DFT results

| compound | case | theory | remark | log10 of the rate per empty site in s⁻¹ for gas-phase reactant at 1 Torr crossing the barrier at 150 °C | log10 of the rate per empty site in s⁻¹ for gas-phase reactant at 1 Torr crossing the barrier at 250 °C | log10 of the rate per empty site in s⁻¹ for gas-phase reactant at 1 Torr crossing the barrier at 350 °C | log10(k/s⁻¹) from the adsorbed state at 150 °C | log10(k/s⁻¹) from the adsorbed state at 250 °C | log10(k/s⁻¹) from the adsorbed state at 350 °C |
|---|---|---|---|---|---|---|---|---|---|
| a-SiO₂ with 4.1 F/nm² | ligand transfer F* + AlCl3 → Cl* + AlFCl2, which hands Cl to a top Si atom (originally bonded to 3 O and 1 F), simulation cell with a 1.45 nm² cross-section parallel to the surface | transition-state theory on rev-vdW-DF2//r²SCAN+rVV10 | r2SCAN+rVV10 missed its lab check on barriers; a higher saddle may lie on the way; one patch of a glass that a learned potential made; the surface is metastable, as it has a lower form | -3.3 | -2.5 | -1.9 | 0.5 | 2.7 | 4.2 |